## ZrSi₂ [No. 70], +1.5% biaxial strain in the (001) plane
PET-OMAD-S (machine-learned potential) results
E_strained − E_unstrained: 5.190 meV/atom
average in-plane normal stress (+ tensile, − compressive): 3.340 GPa

## RuSb4 [P21/c]
PET-MAD-S 1.6 (machine-learned potential) results
compression modulus: 86 GPa